Task: estimate the r²SCAN+rVV10 result for an S atom (in OS; bonded to O, and to 2 O of the surface) of reacted SOCl2 (split into OS (on O and Zr), HCl (with H from the slab, on Zr) and Cl (on Zr)) on hydroxylated monoclinic ZrO2(-111), with 4.5 bridging OH per nm² (coverage 0.75 per nm²) (remark: other products may be lower).
Answer: d_S-O 1.50 Å, min. S-O bond length (to surface) 1.56 Å, maximum bond length r_max(S–O_surf) 1.63 Å and z − z(top heavy atom of the adsorbate-free surface) 0.8 Å

Q: What does rev-vdW-DF2 give for the reaction TiBr4* → TiBr3* + Br* on Al-terminated Al3Ti(110) precovered with 3.6 CH3CH(CH2)CH3 per nm² (1.4 nm² cell) (remark: the layer rearranges into a higher form than its reference, and a lower one may exist)?
A: The dTS(Ti-Br), breaking bond is 3.45 Å, the absolute value of the transition-state imaginary frequency, frozen slab is 21 1/cm and the E_ZPE(TS) − E_ZPE(IS) is -0.01 eV.

Task: estimate the binary-encounter-Bethe (BEB) theory on G0W0 levels//ωB97X-D3(BJ) result for gaseous Ge(OH)(OtBu) (name: (tert-butoxo)(hydroxo)germanium) (remark: not checked against measurements).
Answer: 10 eV total electron ionisation (EI) cross-section 0.0524 Å², 12 eV total electron ionisation (EI) cross-section 0.479 Å², 15 eV total electron ionisation (EI) cross-section 2.20 Å², 20 eV total electron ionisation (EI) cross-section 6.26 Å², 30 eV total electron ionisation (EI) cross-section 12.2 Å² and 50 eV total electron ionisation (EI) cross-section 17.3 Å²

Task: estimate the LAK on r²SCAN geometries result for Mg-doped 4H-SiC (P6₃mc, 1.3×10²¹ cm⁻³, 2.78% of C sites substituted) (periodic array of neutral dopants, site beside 4 Si (quasi-cubic), at the undoped r2SCAN lattice, site symmetry 1, no spin-orbit coupling) (remark: not checked against measurements; another form is close in energy, and other methods may prefer it).
Answer: calculated first moment of the second-lowest in-gap impurity band, measured from the VBM 1.96 eV, calculated minimum energy of the second-lowest defect band within the gap, measured from the valence-band edge 1.82 eV, calculated top of the next-to-lowest impurity band within the gap, referenced to the VBM 2.10 eV, occupation fraction of the 2nd-lowest gap-state impurity band 100 %, share on Mg of the second-lowest impurity band in the gap 3 % and share of the second-lowest impurity band in the gap residing on Mg's neighboring atoms 34 %